| crystal | space group | case | functional | result |
|---|---|---|---|---|
| ZnMgSiGeO₆ | R3 | - | HSE06@PBE | calculated energy band gap 5.56 eV |
| (0001) ordered Ba₀.₂Sr₀.₈ surface | R-3m | 17.2 Å thick film | rev-vdW-DF2 | density of states within about 0.2 eV of the Fermi energy 1.542 states/eV per atom |
| TaNbC2 | P-6m2 | (11-20) surface, 5.6 Å film | DFT-PBE | E_vac − EF 4.03 eV |
| (010) PbCa₂O₄ surface | Pbam | 14.6 Å thick film | DFT (r2SCAN) | mean NN distance 2.213 Å; slab thickness between the outermost nuclei 13.52 Å; min. internuclear distance 2.118 Å |